Relaxed structures from a DFT study of Ag on Ga's site in InGaAs2 (P-4m2); In and Ga in alternate (001) planes (the real alloy is mostly random)

They can include metastable forms, forms that only their symmetry keeps from distorting, and reference structures, such as a clean host or a free molecule. Many lattices were held, and may come from another functional. Learned potentials proposed many of the starting structures, and made any amorphous part.

A supercell with the defect (1 Ag, 108 As, 53 Ga and 54 In atoms, charge -2), relaxed in r2SCAN:
216
Lattice="12.459 -12.459 0 12.459 12.459 0 0 0 17.7673" pbc="T T T"
In 12.424 -12.413 0.023
In 12.42 -8.345 0.017
In 8.306 -4.15 0.001
In 12.457 -4.172 0.013
In 16.614 -4.172 0.013
In 20.765 -4.15 0.001
In 4.154 -4.127 0.015
In 4.187 0.044 0.021
In 4.192 4.115 0.017
In 12.457 4.16 -0.002
In 16.614 4.16 -0.002
In 12.458 8.331 0.015
As 12.383 -10.375 1.605
As 8.308 -6.229 1.609
As 12.471 -6.239 1.613
As 16.6 -6.238 1.613
As 4.14 -2.061 1.617
As 8.304 -2.072 1.609
As 12.46 -2.074 1.605
As 16.611 -2.074 1.605
As 20.767 -2.072 1.609
As 4.23 2.082 1.603
As 8.367 2.079 1.602
As 12.479 2.079 1.601
As 16.593 2.079 1.601
As 20.704 2.079 1.601
As 8.304 6.231 1.609
As 12.46 6.233 1.607
As 16.611 6.233 1.606
As 12.472 10.398 1.617
Ga 6.26 2.073 2.894
Ga 22.809 2.073 2.895
Ga 10.395 -6.246 2.96
Ga 14.536 -6.206 3.021
Ga 6.217 -2.066 2.962
Ga 10.383 -2.08 2.961
Ga 14.535 -2.051 2.965
Ga 18.688 -2.08 2.961
Ag 2.078 2.074 2.968
Ga 10.415 2.073 2.958
Ga 14.536 2.073 2.963
Ga 18.657 2.074 2.958
Ga 6.216 6.213 2.96
Ga 10.383 6.227 2.961
Ga 14.535 6.197 2.967
Ga 18.688 6.227 2.961
Ga 10.395 10.393 2.962
Ga 14.535 10.352 3.027
As 10.392 -8.323 4.307
As 14.536 -8.234 4.323
As 6.227 -4.152 4.314
As 10.384 -4.159 4.313
As 18.687 -4.159 4.314
As 14.535 -4.1 4.319
As 2.076 -0.079 4.328
As 6.22 0.012 4.308
As 10.384 -0.003 4.318
As 14.536 0.014 4.321
As 18.687 -0.002 4.317
As 22.852 0.012 4.308
As 6.22 4.136 4.307
As 14.535 4.132 4.322
As 10.384 4.15 4.318
As 18.688 4.15 4.318
As 14.535 8.246 4.321
As 10.385 8.306 4.314
In 8.327 -8.302 5.908
In 12.496 -8.272 5.902
In 16.575 -8.272 5.901
In 8.306 -4.152 5.921
In 12.462 -4.156 5.926
In 16.609 -4.156 5.926
In 4.15 -4.149 5.928
In 0.038 -0.037 5.904
In 4.114 -0.037 5.904
In 8.286 0 5.908
In 12.456 -0.001 5.925
In 16.615 -0.001 5.925
In 20.785 0 5.908
In 8.286 4.157 5.909
In 12.456 4.157 5.925
In 16.615 4.157 5.925
In 8.306 8.307 5.921
In 12.462 8.31 5.928
As 12.465 -10.382 7.494
As 8.306 -6.23 7.533
As 12.443 -6.22 7.549
As 16.628 -6.221 7.549
As 8.307 -2.073 7.532
As 12.459 -2.076 7.535
As 16.612 -2.076 7.535
As 20.764 -2.073 7.532
As 4.148 2.076 7.494
As 8.301 2.078 7.524
As 12.458 2.077 7.533
As 16.614 2.077 7.533
As 20.771 2.079 7.523
As 8.306 6.229 7.533
As 12.459 6.229 7.536
As 16.612 6.229 7.536
As 4.17 -2.087 7.554
As 12.442 10.372 7.554
Ga 10.403 -10.386 8.862
Ga 10.38 -6.222 8.894
Ga 14.536 -6.229 8.88
Ga 18.691 -6.221 8.894
Ga 6.233 -2.091 8.896
Ga 10.381 -2.078 8.883
Ga 14.536 -2.081 8.885
Ga 18.69 -2.078 8.883
Ga 2.077 2.073 8.853
Ga 6.209 2.073 8.862
Ga 10.375 2.073 8.878
Ga 14.536 2.073 8.883
Ga 18.696 2.073 8.878
Ga 10.381 6.224 8.884
Ga 14.535 6.226 8.886
Ga 18.69 6.224 8.884
Ga 10.379 10.368 8.896
Ga 14.535 10.374 8.884
As 10.386 -8.312 10.233
As 14.536 -8.314 10.229
As 6.232 -4.165 10.248
As 14.535 -4.153 10.241
As 10.381 -4.147 10.247
As 18.69 -4.147 10.247
As 2.077 0.001 10.231
As 6.226 0 10.234
As 10.382 0 10.235
As 14.536 -0.002 10.238
As 18.689 0 10.235
As 22.845 0 10.234
As 6.226 4.148 10.233
As 10.381 4.147 10.236
As 14.536 4.148 10.239
As 18.69 4.147 10.236
As 10.38 8.294 10.248
As 14.535 8.298 10.244
In 12.463 -12.452 11.845
In 8.311 -8.306 11.839
In 12.463 -8.309 11.844
In 8.307 -4.15 11.845
In 12.461 -4.157 11.849
In 16.609 -4.157 11.849
In 20.764 -4.15 11.845
In 4.149 0.007 11.845
In 8.301 0.004 11.839
In 12.458 0 11.845
In 16.614 0 11.844
In 20.77 0.004 11.839
In 4.149 4.15 11.844
In 8.301 4.153 11.84
In 12.457 4.157 11.845
In 16.614 4.158 11.846
In 4.151 -4.144 11.852
In 12.461 8.315 11.852
As 8.296 -6.225 13.443
As 8.315 -2.076 13.443
As 20.756 -2.076 13.443
As 8.312 2.079 13.447
As 20.759 2.079 13.447
As 8.316 6.234 13.443
As 12.462 -10.38 13.46
As 12.461 -6.232 13.456
As 16.609 -6.232 13.456
As 4.151 -2.069 13.458
As 12.462 -2.077 13.453
As 16.609 -2.076 13.453
As 4.151 2.078 13.46
As 12.461 2.079 13.452
As 16.61 2.079 13.452
As 12.462 6.234 13.454
As 16.609 6.234 13.455
As 12.461 10.39 13.458
Ga 14.535 -6.254 14.827
Ga 10.371 -6.229 14.793
Ga 2.076 -2.056 14.829
Ga 6.241 -2.08 14.795
Ga 10.385 -2.081 14.805
Ga 14.535 -2.087 14.81
Ga 18.686 -2.081 14.805
Ga 22.83 -2.08 14.795
Ga 2.077 2.075 14.836
Ga 6.236 2.074 14.807
Ga 10.383 2.074 14.803
Ga 14.536 2.074 14.807
Ga 18.688 2.074 14.803
Ga 22.835 2.074 14.807
Ga 6.241 6.23 14.793
Ga 10.385 6.23 14.807
Ga 14.535 6.236 14.813
Ga 18.685 6.23 14.807
As 10.37 -8.291 16.137
As 6.239 -0.017 16.141
As 22.833 -0.017 16.141
As 6.242 4.168 16.137
As 14.536 -8.313 16.197
As 6.226 -4.154 16.158
As 10.384 -4.154 16.157
As 14.535 -4.161 16.166
As 18.687 -4.154 16.157
As 2.076 0.007 16.198
As 10.384 -0.002 16.154
As 14.536 -0.004 16.158
As 18.687 -0.002 16.154
As 10.384 4.152 16.154
As 14.535 4.153 16.157
As 18.687 4.152 16.154
As 10.385 8.305 16.158
As 14.535 8.311 16.169
In 8.308 -8.306 17.762
In 8.303 0.005 17.761
In 12.457 -0.002 17.765
In 16.614 -0.002 17.765
In 20.768 0.005 17.761
In 8.304 4.153 17.761
